Computed values

With ωB97M-V//ωB97X-D3(BJ), we obtain for the gas-phase dissociation MoMeF4⁺ → MoF4 + CH3⁺ (remark: not checked against measurements; a ground state's spin is unsure) an E_diss at 0 K of 2.16 eV.
Calculations on the gas-phase dissociation SiH2MeCl⁻ → SiH2Me + Cl⁻ with ωB97M-V//ωB97X-D3(BJ) (remark: not checked against measurements; the ion is at best metastable) yield an E_diss at 0 K of 0.70 eV.
Calculations on a Ga atom (bonded to 4 O; 3.03 Å from the defect) at interstitial H (charge +1; as a hydroxyl; nearest metals Ga at 2.3 Å, Ga at 2.4 Å, In at 2.6 Å, Ga at 3.0 Å and Ga at 3.0 Å) in non-crystalline InGaZnO4 formed by cooling at 3 kelvin per picosecond with r2SCAN meta-GGA (remark: not checked against measurements; a learned potential made the glass; without the cell's charged background, about 0.2 eV higher per unit of positive charge; with the core hole its sign may differ) yield a Ga 1s XPS binding energy shift (initial-state approximation) referenced to the mean of all Ga sites in the defect-free film of 0.36 eV and a Ga 1s binding energy shift in the initial-state approximation, relative to the same atom without the defect of 0.20 eV.
Calculations on the aqueous-phase reaction of F⁻ with Si(SiH3)2(OH)-SiH3 (Si cluster model) that breaks the Si-Si bond (with 2 extra explicit water molecules and 1 M etchant, via an associative route) with ωB97M-V/C-PCM//B3LYP-D4 (remark: this method missed its lab check) yield a Gibbs free energy barrier at 25 °C (largest rise from the reactants or any preceding minimum) of 40.0 kJ/mol and a decadic logarithm of the Eyring–Polanyi rate per bond in s⁻¹ at 25 °C with etchant at 1 mol dm⁻³ of 5.8.
Calculations on oxygen vacancies in α-gallium oxide (space group R-3c) (uncharged defects at 1E20/cm3, 300 K, relaxation-time approx.) with r2SCAN + T-matrix and Boltzmann transport (remark: this method missed its lab check; may not be converged in the phonon mesh; the change in the bonds probably reaches beyond the atoms calculated; a lower structure may have been missed; this charge state may not be the stable one) yield a cut-off frequency below which phonon modes account for 50% of the lattice heat conduction of 2.6 THz and a phonon MFP Λ at κ_cum/κL = 50% of 50 nm.
With one-shot HSE06 on r2SCAN+rVV10 orbitals and geometries, we obtain for a substrate-free HfO2 film with a thickness of 8 cation layers, cut parallel to the (110) plane of the polar Pca21 crystal (bulk P ∥ c, 2×1 cell, adsorbate-free) (remark: this method missed its lab check; the k-mesh can miss a band edge) an IE from the bulk valence band edge (two-face mean) of 7.00 eV.
Calculations on SiH2OH adsorbed on Ru(10-11) with r2SCAN+rVV10//rev-vdW-DF2 (remark: the same calculation in rev-vdW-DF2 missed its lab check; some starts fell apart, so it may be short-lived) yield a formation energy E_f with respect to gaseous H2O, SiH4 and H2 of -3.81 eV.
With r2SCAN-D4//ωB97X-D3(BJ), we obtain for the gas-phase ion-pair formation e⁻ + HN3 → N2H⁻ (as loosely held pieces) + N⁺ + e⁻ (parent molecule: hydrazoic acid) (remark: not checked against measurements) a thermochemical threshold at 0 K of 18.57 eV.
Calculations on V_Si near the interface of SiO2 on the polar faces of 4H-SiC (SiO2 on carbon-face (000-1) 4H-SiC, site in the SiC 1.3 Å away from interface 2, with 4 nearest-neighbour C) with HISS (remark: one site in one model; a metastable level in HSE06; the defect moves or rebonds away from this site; the same calculation in HSE06 missed its lab check) yield a trap energy ET − EV for the +1/0 transition, with EV of 4H-SiC of 3.09 eV and a trap energy ET − EV for the 0/-1 transition, with EV of 4H-SiC of 2.80 eV.
Calculations on the gas-phase dissociation SH(OEt) → S(OEt) + H with PBE0-D3(BJ)//ωB97X-D3(BJ) (remark: not checked against measurements) yield a bond dissociation energy (BDE) at 0 K of 3.14 eV.
With DFT (PBEsol), we obtain for the band of the rock of CH3 bonded to N (the higher in wavenumber of 2 such; 3 modes per cell) at the reacting site after the step O-H* + Hf(NEtMe)4 → O-Hf(NEtMe)3* + HNEtMe on Ge(100)-(2×1):H,OH (one of each per dimer, OH at the same end of every dimer in a row) (cell covering 1.3 square nanometres) (remark: not checked against measurements; the product may have lower forms; rough, from few k-points) an IR intensity per cell summed over both in-plane directions of 260 km/mol.
Calculations on the recoil ejection of SiH2 from the surface of Si(111), with one H on each top Si atom, then modified (added H: 3.5 per nm²) (kick along the outward normal to the group SiH2 as a whole, which has 2 Si-Si bonds to the surface and whose Si lies 0.94 Å below the highest atom, 1.15 nm² cell at 0 K, one trajectory after a recoil of 6.554 eV) with r2SCAN molecular dynamics yield a sum of the sphere-projected local magnetic moments on the SiH2 at 8.37 fs of 0.00 μB, a sum of the sphere-projected local magnetic moments on the SiH2 at 17.48 fs of 0.00 μB, a sum of the sphere-projected local magnetic moments on the SiH2 at 28.77 fs of 0.00 μB, a sum of the sphere-projected local magnetic moments on the SiH2 at 43.73 fs of 0.00 μB, a sum of the sphere-projected local magnetic moments on the SiH2 at 65.55 fs of 0.00 μB and a sum of the sphere-projected local magnetic moments on the SiH2 at 94.15 fs of 0.00 μB.